DFT results

compound, symmetry, system, method, remark, result
"CuAl2(001) surface reaction C2H2* → CHC* + H* (θ phase, Al-terminated slab, 13.7 at./nm² of preadsorbed O)", -, supercell area of 1.46 nm², rev-vdW-DF2, this method missed its lab check on clean surfaces' barriers; the layer has a lower arrangement that the search missed; the surface itself rearranges; counts from the reactant's rearranged layer; may include a further rebuilding of the surface, "energy of the transition state relative to the gas-phase reactant 0.61 eV; energy of the transition state less that on the clean surface, both relative to the gas 1.26 eV"
diffusion of the Ru self-interstitial along the coincidence interface of RuAl(110) with Ta-terminated WC-type TaN(0001), -, "matched at 6:10 surface cells, rotated by 24.7°, TaN strained by 1.6% and -0.5%", DFT-PBEsol, the same calculation in r2SCAN missed its lab check; an idealized interface, segregation energy from the same defect in bulk RuAl (negative if bound) -1.77 eV
reaction AsH(OH)⁺(g) → AsH(g) + OH⁺(g), -, -, ωB97M-V//ωB97X-D3(BJ), not checked against measurements, dissociation energy at 0 K 7.99 eV
A15 Mo3Sn, Pm-3n, r2SCAN structure, HSE06 + Boltzmann transport with a constant mean free path, the same calculation in r2SCAN missed its lab check; the mean Hall coefficient's sign depends on the scattering that is assumed, ordinary weak-field Hall coefficient at 295 K (negative if electron-like) 0.031 ×10⁻¹⁰ m³/C
a-InGaZnO4 with OH coverage of 6.9 nm⁻², -, "Si atom (in ClHSi; bonded to H and Cl, and to 2 O of the surface) of the adsorbed product of the step O-H* + O-SiHCl2* → (O)2SiHCl* + HCl (earlier: SiHCl3 binds at O-H and loses Cl as HCl), coverage 0.86 × 10¹⁴ cm⁻²", HSE06 ΔSCF on r2SCAN+rVV10 geometries, "its lab check passed, but had no case like this; one small patch, and a learned potential made the glass; the surface is metastable, as it has a lower form; the product may have lower forms", "core-level Si 2p3/2 binding energy (from the vacuum level of the adsorbate-free surface, calibrated to one measured line) 106.96 eV"
gaseous MoO2Cl(NEtMe), -, name: chloro(ethylmethylamido)dioxomolybdenum, ωB97X-D3(BJ), -, Mo-O distance (center to ligand) 1.677 Å; Mo-Cl distance 2.280 Å; Mo-N distance 1.891 Å; Cl-Mo-N angle 108 degrees; smallest Cl-Mo-O angle 110 degrees; largest Cl-Mo-O angle 111 degrees
"amorphous Si2N2O (1.7 NH2/nm², 3.4 OH/nm², 3.4 NH/nm²)", -, "reaction O-H* + AsH3 → O-AsH2* + H2, surface cell area 1.18 nm²", ωB97M-V//r2SCAN+rVV10, not checked against measurements; its edge-sharing tetrahedra may be unusually reactive; one patch of a glass that a learned potential made; the slab has a lower form, "reaction energy (from the separated reactants to the adsorbed products) 0.33 eV; reaction energy (from the separated reactants to the separated products) 0.38 eV; reaction energy (from the separated reactants to the separated products, with the surface annealed) 0.28 eV; desorption energy of the gaseous product 0.05 eV"
β-trisilicon tetranitride, #176, "niobium-on-silicon substitution, N↑ − N↓ equivalent to 0 μB at q = +1 and 1 μB at q = 0", DFT (r2SCAN), this method missed its lab check, transition level above valence band (+1/0) 2.05 eV; transition level below conduction band (+1/0) 2.94 eV
cleavage of cyclo[CH(SiCl2)CHCHCHCH]* into C5H5* and SiCl2* on the Si-terminated (021) facet of C49-phase TiSi2 (cell edges a < c < b), -, -, r2SCAN+rVV10//rev-vdW-DF2, not checked against measurements, reaction energy (each species adsorbed separately) -0.04 eV
α-Al2O3, R-3c, "Fe on Al's site, in its lowest form at each charge", DD-r2SCAN, the supercell may bias an open shell's anisotropy; not checked against measurements, "slope of the formation energy with tensile biaxial strain in the (001) plane (charge -1, Fermi level at the valence band top) -288 meV/%; slope of the formation energy with tensile strain under uniaxial stress along [100] (charge -1, Fermi level at the valence band top, minimum over orientations) -106 meV/%; slope of the formation energy with tensile strain under uniaxial stress along [100] (charge -1, Fermi level at the valence band top, maximum over orientations) -94 meV/%"
the gas-phase dissociative ionization e⁻ + CHF2CH2 → CHF2CH + H⁺ + 2 e⁻, -, "parent molecule: 2,2-difluoroethyl radical", CCSD(T)//ωB97X-D3(BJ), not checked against measurements, thermochemical threshold energy at 0 K 18.32 eV
gaseous Sn(nPr)4, -, -, PBE0-D3(BJ), -, Sn-C distance (centre to ligand) 2.169 Å; intrinsic atomic orbital charge on the central Sn 1.04 e; Bader charge on the central Sn 1.53 e
"Si-Si bond breaking in SiH2(OH)-Si(GeH3)3 (cluster model of SiGe, etchant: HF, solvent: water)", -, "extra explicit waters: 3, etchant: 1 M, mechanism: associative", ωB97M-V/SMD//B3LYP-D4, this method missed its lab check, "Gibbs energy of the reactant complex relative to the separated reactants (25 °C) 21.7 kJ/mol; Gibbs energy of the first transition state relative to the separated reactants (Si-F forms and 2 H transfers, 25 °C) 55.7 kJ/mol; Gibbs energy of the first intermediate relative to the separated reactants (adduct, 25 °C) 49.6 kJ/mol; Gibbs energy of the second transition state relative to the separated reactants (Si-Si breaks, 25 °C) 61.5 kJ/mol; Gibbs energy of the second intermediate relative to the separated reactants (with the bond broken and a new group on the center, 25 °C) 53.2 kJ/mol; Gibbs energy of the third transition state relative to the separated reactants (2 H transfers, 25 °C) 55.5 kJ/mol"
gas-phase dissociation ZnEt(OMe) → Zn(OMe) + C2H5, -, -, CCSD(T)//ωB97X-D3(BJ), not checked against measurements, bond dissociation energy at 0 K 3.09 eV
reaction Rh(MeCp)(chd)* + H* → Rh(chd)* + MeCpH* on Rh(111), -, "MeCpH: 1-methylcyclopentadiene, chd: 1,3-cyclohexadiene", harmonic transition-state theory on r2SCAN+rVV10//rev-vdW-DF2, "the same calculation in rev-vdW-DF2 missed its lab check on barriers; the saddle is only one stage's, and another may be higher; DFT didn't follow the whole path; the saddle is mainly another motion than the bond's breaking; the slab's lower magnetic state isn't used", "log10 of the forward rate constant in s⁻¹ (200 °C, per site at unit coverages) 1.0; log10 of the forward rate constant in s⁻¹ (300 °C, per site at unit coverages) 3.0; log10 of the forward rate constant in s⁻¹ (400 °C, per site at unit coverages) 4.3; log10 of the backward rate constant in s⁻¹ (300 °C, per site at unit coverages) -9.5"
hafnium zirconate, #7, "pair made of a missing hafnium atom and the hydrogen interstitial, polar orthorhombic phase, Hf and Zr in alternate (001) planes, charge -3, C1 symmetry, local vibrational mode: the 2nd highest of 2, a bend or wag of H across its bond to O", DFT (r2SCAN), -, isotope shift of the harmonic wavenumber (¹⁸O in place of ¹⁶O at an O 0.97 Å from the defect's H) -5.4 cm-1